DFT results

[r2SCAN with HSE06 band edges] K3P6N11 (P4132), silicon-for-nitrogen substitution (Si(N)), site 12d at 0.12 0.2 0.45: zero phonon line (hole capture at charge -1) = 2.80 eV, relaxation energy (hole capture at charge -1) = 0.70 eV, mean phonon energy (hole capture at charge -1) = 89 meV, lower bound on the Huang Rhys factor (hole capture at charge -1) = 7.9, classical barrier to nonradiative capture (hole capture at charge -1) = 1.57 eV, emission peak if radiative (hole capture at charge -1) = 2.10 eV